r²SCAN run on NdGaSi [I41md] finished: D_calc = 6.36 g/cc, E_hull (compound itself excluded from the hull) = -23 meV per atom, Fermi-level density of states = 0.14 per eV per atom
r²SCAN run on Ca2LaYNi8 [R3m] finished: D_calc = 7.04 g/cc, E_coh per atom = 4.35 eV per atom, Fermi-level density of states = 0.966 per eV per atom
r2SCAN+rVV10 run on orthorhombic CdLu₂S₄ [#62], NSP calculation finished: D_calc = 5.97 g/cc, E_coh per atom = 5.13 eV per atom [measured: CdLu2S4 (spinel, Fd-3m): density = 5.91 g/cm³ (X-ray density)]
r²SCAN run on hexagonal Ni₂Mg [#194] finished: D_calc = 6.11 g/cc, E_hull (compound itself excluded from the hull) = -63 meV per atom, E_coh per atom = 3.84 eV per atom, Fermi-level density of states = 1.05 per eV per atom
r²SCAN run on tetragonal Fe₂LuSi₂ [#139] finished: D_calc = 7.61 g/cc, E_hull (compound itself excluded from the hull) = -35 meV per atom, E_coh per atom = 5.16 eV per atom, Fermi-level density of states = 0.30 per eV per atom
r²SCAN run on α-PbO2-type GeO₂ [#60] finished: D_calc = 6.35 g/cc, E_hull (compound itself excluded from the hull) = 36 meV per atom, E_coh per atom = 4.97 eV per atom [measured: GeO2 (amorphous): density = 3.64 g/cm³; GeO2 (phase not stated): cohesive energy = 5.01 eV per atom (heats of formation)]
r²SCAN run on tetragonal OsNb₂B₂ [#128] finished: D_calc = 11.06 g/cc, E_hull (compound itself excluded from the hull) = 24 meV per atom, E_coh per atom = 7.34 eV per atom, Fermi-level density of states = 0.45 per eV per atom
r2SCAN+rVV10 run on γ-GeSe finished: D_calc = 5.31 g/cc, E_hull (compound itself excluded from the hull) = -17 meV per atom, E_coh per atom = 3.62 eV per atom [measured: GeSe (Pnma): density = 5.6 g/cm³, cohesive energy = 642 kJ/mol (heats of formation)]
r2SCAN+rVV10 run on trigonal PbLi₂F₆ [#162] finished: D_calc = 5.02 g/cc, E_hull (compound itself excluded from the hull) = 115 meV per atom, E_coh per atom = 3.85 eV per atom
r2SCAN+rVV10 run on Tl2InGaF6 [Fm-3m] finished: D_calc = 6.83 g/cc, E_hull (compound itself excluded from the hull) = 59 meV per atom, E_coh per atom = 3.89 eV per atom
r²SCAN run on monoclinic NpCaO₄ [#12] finished: D_calc = 7.42 g/cc, E_hull (compound itself excluded from the hull) = 21 meV per atom, E_coh per atom = 6.20 eV per atom
r2SCAN+rVV10 run on monoclinic Pb₃O₂I₂ [#12] finished: D_calc = 7.72 g/cc, E_hull (compound itself excluded from the hull) = 58 meV per atom, E_coh per atom = 3.61 eV per atom